Formula; Space group; System; Functional; Remark; Bulk modulus B_0 [GPa]; lab value
4H-zinc monosulfide; #186; initial space group P63mc, form 1; Stillinger-Weber (force field); -; 80; ZnS (cubic, F-43m): bulk modulus = 76.5 GPa (single crystal, 293 K, from single-crystal elastic constants)
Sr3Mg3N4; P2/m; -; PET-OMat-S (machine-learned potential); -; 66; -
Al2PAs; #115; using the Ga2PAs cell parameters; MACE-MPA-0 (machine-learned potential); -; 88; -
VMnAl2B2; #38; -; PET-OMat-S (machine-learned potential); -; 161; -
Ga2AlAs2Sb; #44; -; PET-MAD-S 1.6 (machine-learned potential); -; 60; -
Sn3C2Ge; #44; -; PET-OMat-S (machine-learned potential); -; 81; -
Ge3C; P3m1; -; GFN1-xTB (tight binding); -; 95; -
TiLi2Al; Fm-3m; -; r2SCAN; -; 62; -
TaVC2; #123; using the TaNbC2 cell parameters; PBE; -; 212; -
WTi2VO8; #21; -; SevenNet-0 (machine-learned potential); doubtful: it relaxed to a cell whose proportions differ from the given one's by over 8%; 156; -
tantalum(III) nitride; #194; using the MoN cell parameters; PBEsol; -; 497; unstrained TaN (phase not stated): bulk modulus = 288 GPa
Ge5As3; #123; P4/mmm chemical order, 58% hetero-pairs; PET-OMAD-S (machine-learned potential); -; 78; -
Al3PSb2; Imm2; -; r2SCAN+D3(BJ); -; 67; -
InC; #225; -; PET-MAD-S 1.6 (machine-learned potential); -; 141; -
PtMn3; #221; -; PBEsol; not the ground state; 293; -
InScO3; #194; -; PBE; -; 152; -
V4CN3; Pmmm; -; GFN1-xTB (tight binding); -; 180; -
Sn4PbGe3; #156; -; SevenNet-l3i5 (machine-learned potential); -; 46; -
Hf2TiVO8; #8; -; MACE-MPA-0+D3(BJ) (machine-learned potential); -; 136; -
AlAs; Pa-3; -; PET-OMat-S+D3(BJ) (machine-learned potential); -; 71; AlAs (zincblende, F-43m): bulk modulus = 77 GPa
GaAlAs2; #156; -; PBEsol; -; 71; -
Na3AgO3; #136; -; SevenNet-l3i5 (machine-learned potential); -; 39; -
R8 elemental silicon; -; -; EDIP (force field); doubtful: it relaxed to a cell whose proportions differ from the given one's by over 8%; 101; bulk modulus = 108 GPa (Si-XII (r8), pressure derivative fixed at 5, compression)
Nb2Cd3Sb4; P-43m; -; MACE-MPA-0 (machine-learned potential); -; 57; -